Ti<sub>2</sub>Ta<sub>3</sub>C<sub>4</sub>S in #164 by r2SCAN+rVV10 => ρ 9.76 g cm⁻³, energy above the convex hull of competing phases 75 meV/atom, crystal binding energy relative to isolated atoms 7.82 eV/atom, total density of states (TDOS) at E<sub>F</sub> 0.24 per eV per atom
TiMoOBr<sub>7</sub> in #42 by GGA-PBE => ρ 2.36 g cm⁻³, energy above the convex hull of competing phases 46 meV/atom, crystal binding energy relative to isolated atoms 3.49 eV/atom
Na3Mg2PBr4 in R-3m by r2SCAN+rVV10 => ρ 3.08 g cm⁻³, energy above the convex hull of competing phases 24 meV/atom, crystal binding energy relative to isolated atoms 3.17 eV/atom
SiOS in #148 by r²SCAN => ρ 1.97 g cm⁻³, energy above the convex hull of competing phases 64 meV/atom, crystal binding energy relative to isolated atoms 5.31 eV/atom
LiGaGe-type lithium zinc antimonide by r²SCAN => ρ 5.31 g cm⁻³, energy above the convex hull of competing phases -45 meV/atom, crystal binding energy relative to isolated atoms 2.32 eV/atom; vs experiment: density 5.222 g/cm³ (GaGeLi type)
LuRuCdH6 in F-43m by GGA-PBEsol => ρ 8.36 g cm⁻³, total density of states (TDOS) at E<sub>F</sub> 0.39 per eV per atom
K<sub>3</sub>N<sub>2</sub>O<sub>2</sub>(N<sub>3</sub>) in #2 by r²SCAN => ρ 2.13 g cm⁻³, energy above the convex hull of competing phases 60 meV/atom, crystal binding energy relative to isolated atoms 3.77 eV/atom
indium(I) bromide in #225 by GGA-PBE => ρ 4.29 g cm⁻³, crystal binding energy relative to isolated atoms 2.52 eV/atom; vs experiment: InBr (orthorhombic, Cmcm): density 4.96 g/cm³
Na<sub>2</sub>CoGeO<sub>4</sub> in #13 by r2SCAN+U => ρ 4.86 g cm⁻³, energy above the convex hull of competing phases 35 meV/atom
ScNiGe in #139 by GGA-PBE => ρ 4.94 g cm⁻³, energy above the convex hull of competing phases 349 meV/atom, crystal binding energy relative to isolated atoms 4.67 eV/atom, total density of states (TDOS) at E<sub>F</sub> 0.87 per eV per atom
zinc molybdate in #186 by GGA-PBE => ρ 2.38 g cm⁻³, energy above the convex hull of competing phases -39 meV/atom, crystal binding energy relative to isolated atoms 5.17 eV/atom; vs experiment: ZnMoO4 (P-1): density 4.34 g/cm³
VNiB2 in Pnma by r²SCAN => ρ 6.34 g cm⁻³, crystal binding energy relative to isolated atoms 5.89 eV/atom, total density of states (TDOS) at E<sub>F</sub> 0.569 per eV per atom
rhombohedral nickel subsulfide by r²SCAN => ρ 6.07 g cm⁻³, crystal binding energy relative to isolated atoms 4.41 eV/atom, total density of states (TDOS) at E<sub>F</sub> 0.404 per eV per atom; vs experiment: density 5.87 g/cm³ (heazlewoodite, calculated from X-ray cell), cohesive energy 4.3 eV per atom
TiFe<sub>4</sub>Si<sub>3</sub> in #229 by r²SCAN => ρ 6.90 g cm⁻³, energy above the convex hull of competing phases 7 meV/atom, crystal binding energy relative to isolated atoms 5.08 eV/atom
manganese disulfide in #166 by r2SCAN+rVV10 => ρ 3.28 g cm⁻³, crystal binding energy relative to isolated atoms 3.98 eV/atom; vs experiment: MnS2 (cubic, Pa-3): density 3.463 g/cm³
CsPb<sub>2</sub>IBr<sub>4</sub> in #140 by r2SCAN+rVV10 => ρ 5.80 g cm⁻³, energy above the convex hull of competing phases 35 meV/atom, crystal binding energy relative to isolated atoms 3.04 eV/atom